Computed values

- HfO2/SiO2 stack on Si(110), Si dangling bond (backed by three Si, a centre of the Pb family) near the interface, 0.9 Å inside the Si from interface 1, where its top (110) surface meets SiO2: HSE (remark: one site in one model; this method failed its lab check) effective Hubbard correlation energy U of the defect at charge 0 0.94 eV
- a C dangling bond (backed by three Si) near the interface of SiO2 on the polar faces of 4H-SiC (model 4), 1.0 Å into the 4H-SiC from interface 2, the C face, (000-1), of 4H-SiC against SiO2: TASK (remark: one site in one model; the same calculation in HSE06 failed its lab check) effective Hubbard correlation energy U of the defect at charge 0 1.67 eV
- O interstitial in amorphous Ga-Zn-O (Ga:Zn = 1:1), peroxide-type site, coordination in charge state 0: O_a (Ga 1.91 Å, Zn 2.00 Å), O_b (Ga 1.89 Å, Zn 2.32 Å): r²SCAN (remark: a learned potential made the glass; not checked against measurements, and a related check on crystals missed; a single hole may be bound too weakly; one site in one model; a lower form of another sort isn't counted) effective two-electron correlation energy (U_eff) -0.73 eV
- near-interface oxygen vacancy in a-ZrO2/a-Al2O3, within a-Al2O3, 3.0 Å beyond interface 1, first shell of 3 Al: r²SCAN (remark: one site in one model; not converged with the cell's size; a lower structure may be missing; the same calculation in HSE06 missed its lab check) effective Hubbard correlation energy U of the defect at charge +1 -0.69 eV
- substitutional N on the O site in amorphous In-Zn-O (In:Zn = 1:3), site: O, original first shell: 3 Zn at 1.98/2.03/2.04 Å + 1 In at 2.06 Å: DD-PBE0 (remark: a learned potential made the glass; not checked against measurements, and a related check on crystals missed; a single hole may be bound too weakly; one site in one model) effective two-electron correlation energy (U_eff) -0.19 eV
- interstitial O in amorphous In-Ga oxide (In:Ga = 1:2), at a site where it rests at charge 0 as a peroxide ion, with O bonded to Ga at 1.95 Å, In at 2.18 Å, and O bonded to In at 2.14 Å, In at 2.15 Å: r²SCAN (remark: a learned potential made the glass; not checked against measurements, and a related check on crystals missed; a single hole may be bound too weakly; one site in one model; includes a lasting rearrangement of the glass) effective two-electron correlation energy (U_eff) -0.92 eV
- ordinary near-interfacial Si-Si bond in atomistic model 3 of SiO2 on a Si(001) substrate, 1.6 Å on the Si side of interface 1, site with 1 O and 3 Si bonded neighbours: TASK (remark: one site in one model; the same calculation in HSE06 missed its lab check) effective Hubbard correlation energy U of the defect at charge +1 -1.04 eV
- interstitial H near the interface of orthorhombic Hf0.5Zr0.5O2(100) on amorphous SiO2, 4.0 Å into the orthorhombic Hf0.5Zr0.5O2 from interface 2, bonded to 1 O at charge +1, bonded to 2 Hf + 1 Zr at charge -1: TASK (remark: one site in one model; the H stays a proton, with its electrons on the stack's own atoms; the same calculation in HSE06 missed its lab check) effective Hubbard correlation energy U of the defect at charge 0 -2.24 eV
- near-interface oxygen vacancy in a-Al2O3/a-InGa3Zn2O8, distance to interface 1 = 2.6 Å, in a-InGa3Zn2O8, nearest neighbors 1 × Ga, 2 × Zn: HSE (remark: one site in one model; includes a wider rearrangement of the stack; not converged with the cell's size; a lower structure may be missing; this method missed its lab check) effective Hubbard correlation energy U of the defect at charge +1 -1.16 eV
- interstitial O near the a-HfO2/a-In3GaZn2O8 interface, 1.0 Å into the amorphous HfO2 from interface 1, bonded to 1 In + 2 O at charge +2, bonded to 1 Hf + 1 In + 1 Zn at charge -2: r²SCAN (remark: one site in one model; the same calculation in HSE06 missed its lab check) effective Hubbard correlation energy U of the defect at charge 0 0.61 eV, effective Hubbard correlation energy U of the defect at charge -1 -0.35 eV
- substitutional N on the O site in amorphous Ga-Zn-O (Ga:Zn = 2:1), at the oxygen site whose three bonds to gallium measured 1.87, 1.90 and 1.94 Å before defect formation: HSE (remark: a learned potential made the glass; not checked against measurements, and a related check on crystals missed; a single hole may be bound too weakly; one site in one model) effective two-electron correlation energy (U_eff) 0.49 eV
- Si dangling-bond defect of the Si_2O≡Si type near the interface of HfO2 on Si(001), depth 0.6 Å in the Si, lower (001) face against HfO2, interface 2: TASK (remark: one site in one model; the same calculation in HSE06 failed its lab check) effective Hubbard correlation energy U of the defect at charge 0 0.96 eV
- O vacancy close to the GaN(0001)/Al2O3 interface, in a-Al2O3, 0.8 Å from interface 1 with the Ga face (0001) of GaN, bonded to 2 Al and 1 Ga: r²SCAN (remark: one site in one model; a lower structure may be missing; the same calculation in HSE06 missed its lab check) effective Hubbard correlation energy U of the defect at charge +1 -0.32 eV
- near-interface oxygen vacancy in a-Al2O3/a-In3GaZn2O8, within a-Al2O3, 4.2 Å beyond interface 1, first shell of 3 Al: HISS (remark: one site in one model; not converged with the cell's size; a lower structure may be missing; the same calculation in HSE06 missed its lab check) effective Hubbard correlation energy U of the defect at charge +1 -0.26 eV
- interstitial H near the interface of HfO2 on In-terminated InP(001), 1.5 Å into the InP from interface 2, the lower cation-terminated (001) face of InP against HfO2, bonded to 1 P at charge +1, bonded to 1 P at charge -1: r²SCAN (remark: one site in one model; a charge may be bound only by the small cell; the same calculation in HSE06 missed its lab check) effective Hubbard correlation energy U of the defect at charge 0 -0.16 eV
- substitutional N on the O site in amorphous Ga-Zn-O (Ga:Zn = 1:2), parent site O, CN = 4: Ga (1.85 Å), Zn (1.97, 2.02, 2.12 Å): HSE06 (relaxed in HSE06) (remark: a learned potential made the glass; not checked against measurements, and a related check on crystals missed; one site in one model) effective two-electron correlation energy (U_eff) 0.86 eV